## BaIn2 in Imma, no. 74
DFT-LDA results
average DOS within approximately ±0.2 eV of the Fermi level: 0.211 states/eV per atom

## NbWO4 in P2/m
DFT (PBEsol) results
average DOS within approximately ±0.2 eV of the Fermi level: 0.547 states/eV per atom

## TaWMo4 in Cmmm, no. 65
DFT (PBEsol) results
average DOS within approximately ±0.2 eV of the Fermi level: 0.489 states/eV per atom

## SrZn2GaSi in I4mm, no. 107
DFT-LDA results
average DOS within approximately ±0.2 eV of the Fermi level: 0.247 states/eV per atom

## LaPtZnAl2 in I4mm, on the lattice of SrPtZnAl2
vdW-DF-C09 results
average DOS within approximately ±0.2 eV of the Fermi level: 0.587 states/eV per atom

## Hf2CoN in Cmcm, no. 63, -0.8% uniaxial deformation along [010]
HSE06 hybrid DFT results
average DOS within approximately ±0.2 eV of the Fermi level: 0.360 states/eV per atom
strain energy: 0.664 meV per atom
uniaxial tensile stress (negative in compression): -2.077 GPa

## NiAgSn8 in C222, no. 21
vdW-DF-cx results
average DOS within approximately ±0.2 eV of the Fermi level: 0.412 states/eV per atom

## LaScGa2 in P4/mmm, no. 123, -0.5% uniaxial deformation along [001]
r2SCAN+SOC results
average DOS within approximately ±0.2 eV of the Fermi level: 0.562 states/eV per atom
Fermi velocity averaged over the Fermi surface: 4.098 10⁵ m/s
strain energy: 0.185 meV per atom
uniaxial tensile stress (negative in compression): -0.453 GPa

## PtSnTe3S in P3m1
r2SCAN+D3(BJ) results
average DOS within approximately ±0.2 eV of the Fermi level: 0.340 states/eV per atom
arithmetic mean of the Voigt and Reuss shear moduli: 15.12 GPa
Hill-averaged Young's modulus: 40.33 GPa
elastic constant C11: 113.2 GPa
elastic constant C12: 53.64 GPa
elastic constant C13: 27.83 GPa

## NbS in P-6m2, no. 187
r2SCAN meta-GGA results
average DOS within approximately ±0.2 eV of the Fermi level: 0.599 states/eV per atom
Fermi velocity averaged over the Fermi surface: 5.776 10⁵ m/s
arithmetic mean of the Voigt and Reuss shear moduli: 106.5 GPa
Hill-averaged Young's modulus: 269.0 GPa
elastic constant C11: 299.5 GPa
elastic constant C12: 115.9 GPa

## In2AlAs3 in Cm, no. 8
HSE12s results
average DOS within approximately ±0.2 eV of the Fermi level: 0.323 states/eV per atom

## BaAg2P2 in I4/mmm, no. 139
DFT (PBEsol) results
average DOS within approximately ±0.2 eV of the Fermi level: 0.329 states/eV per atom

## Mg3Cu2Ag3 in P-62m, no. 189, using the Mg3Pd2Ag3 cell parameters
TPSS results
average DOS within approximately ±0.2 eV of the Fermi level: 0.325 states/eV per atom

## MgY2Rh in P4/mmm, no. 123
r2SCAN meta-GGA results
average DOS within approximately ±0.2 eV of the Fermi level: 0.758 states/eV per atom
directionally averaged bare plasma frequency: 4.452 eV
intraband plasma energy for polarisation parallel to the basal plane: 4.752 eV
Drude plasma energy ħω_p along the c axis: 3.780 eV
product of resistivity and electron mean free path, averaged over directions: 13.08 10⁻¹⁶ Ω m²
in-plane ρ0 × λ (⊥ c): 12.08 10⁻¹⁶ Ω m²

## ordered ScTe0.5S0.5 in R3m, no. 160, (11-20)-plane biaxial strain: +2%, cell clamped out of plane
r2SCAN meta-GGA results
remark: doubtful: the average over energy may be far from the value at the Fermi level itself, and can even change the other way
average DOS within approximately ±0.2 eV of the Fermi level: 0.238 states/eV per atom

## Ag4TeSe5 in I4/m
r2SCAN meta-GGA results
average DOS within approximately ±0.2 eV of the Fermi level: 0.485 states/eV per atom
arithmetic mean of the Voigt and Reuss shear moduli: 23.20 GPa
Hill-averaged Young's modulus: 62.58 GPa
elastic constant C11: 102.1 GPa
elastic constant C12: 47.30 GPa
elastic constant C13: 47.11 GPa

## La2AuGe in Amm2, on the lattice of La2RhGe
rMS-RPBEl results
average DOS within approximately ±0.2 eV of the Fermi level: 0.779 states/eV per atom
Fermi velocity averaged over the Fermi surface: 3.100 10⁵ m/s

## BaRh2GeAs in I4mm, -1.5% biaxial strain in the (001) plane
HISS+SOC results
average DOS within approximately ±0.2 eV of the Fermi level: 0.296 states/eV per atom
strain energy: 5.326 meV per atom
average in-plane stress (σxx + σyy)/2 (tensile > 0): -2.849 GPa

## Hf3MoCN3 in Amm2, no. 38
r2SCAN+D3(BJ)-ATM results
average DOS within approximately ±0.2 eV of the Fermi level: 0.300 states/eV per atom

## CdTi4SnC2 in P-6m2, no. 187
r2SCAN meta-GGA results
average DOS within approximately ±0.2 eV of the Fermi level: 0.354 states/eV per atom

## Sr2FeAgO6 in R-3, no. 148
DFT (PBEsol) results
average DOS within approximately ±0.2 eV of the Fermi level: 0.385 states/eV per atom
spin polarization near EF: -11.84 %
maximum site-projected spin moment: 2.378 μ_B

## NbTaSnSe6 in P3m1
r2SCAN+rVV10 results
average DOS within approximately ±0.2 eV of the Fermi level: 0.462 states/eV per atom

## MgZrPtAg in F-43m, no. 216
DFT-LDA results
average DOS within approximately ±0.2 eV of the Fermi level: 0.677 states/eV per atom
Fermi velocity averaged over the Fermi surface: 4.249 10⁵ m/s

## Co3PdSi4 in R3
vdW-DF3-opt2 results
average DOS within approximately ±0.2 eV of the Fermi level: 0.424 states/eV per atom